When a neutral vacancy on the Pb sublattice (V_Pb) in rhombohedral SnCdPb2Se4 (R-3m, #166) (32-atom supercell, elemental reference states) is calculated with DFT-PBEsol, the formation energy is 1.54 eV.
We ran DFT-PBEsol on a neutral native Cs interstitial (Cs_i) in trigonal SnCs2Cl6 (P-3m1, #164) (27-atom supercell, elemental reference states) and found that its formation energy is -0.75 eV.
When a neutral vacancy on the Sn sublattice (V_Sn) (site 1 of 6) in monoclinic Sn3Ge4 (Cm, #8) (Ge-rich case, periodic cell with 42 atoms) is calculated with DFT (LDA) (remark: doubtful: it includes the strain energy of another functional's geometry), the formation energy is 1.71 eV.
When a neutral Zr-on-Hf antisite (Zr_Hf) (next to 4 C and 2 N) in orthorhombic ZrHf5C3N3 (Amm2, #38) (24-atom supercell, elemental reference states) is calculated with hybrid DFT (HSE06) (remark: doubtful: it includes the strain energy of another functional's geometry), the formation energy is 0.03 eV.
When a neutral vacancy on the In sublattice (V_In) in wurtzite InN (In-rich case, periodic cell with 36 atoms) is calculated with r2SCAN+rVV10 (remark: doubtful: it includes the strain energy of another functional's geometry), the formation energy is 6.65 eV.
We ran DFT-PBEsol on a neutral vacancy on the Se sublattice (V_Se) (site 2 of 3) in hexagonal GaMnLa3Se7 (P6_3, #173) (24-atom supercell, elemental reference states) (remark: not the ground state) and found that its formation energy is 2.33 eV.
When a neutral Zn-on-Ti antisite (Zn_Ti) (site 3 of 3) in monoclinic ZnIr6Ti5 (C2/m, #12) (24-atom supercell, elemental reference states) is calculated with optPBE-vdW (remark: doubtful: it includes the strain energy of another functional's geometry), the formation energy is 0.36 eV.
When a neutral vacancy on the Ru sublattice (V_Ru) in orthorhombic Ru2Cl5I (Amm2, #38) (32-atom supercell, elemental reference states) is calculated with HSE06+D3(BJ) (remark: doubtful: it includes the strain energy of another functional's geometry), the formation energy is 3.59 eV.
When a neutral Rh-on-Mg antisite (site 2 of 2) in Mg2FeRh4Ge (P4/mmm) (32-atom cell, from the pure elements) is calculated with DFT-PBEsol, the formation energy is 1.98 eV.
When a neutral F interstitial in Rb2KAs (P63/mmc) (32-atom cell, from the pure elements) is calculated with r2SCAN+SOC (remark: doubtful: it includes the strain energy of another functional's geometry), the formation energy is -4.83 eV.
We ran optB88-vdW on a neutral vacancy on the Ir sublattice (V_Ir) in rhombohedral Cu2NiIrSc4 (R-3m, #166) (32-atom supercell, elemental reference states) (remark: doubtful: it includes the strain energy of another functional's geometry) and found that its formation energy is 3.22 eV.
When a neutral Sn-on-In antisite (Sn_In) (site 3 of 4) in tetragonal BiSn2In9 (P4/mmm, #123) (24-atom supercell, elemental reference states) is calculated with r2SCAN+SOC (remark: doubtful: it includes the strain energy of another functional's geometry), the formation energy is 0.21 eV.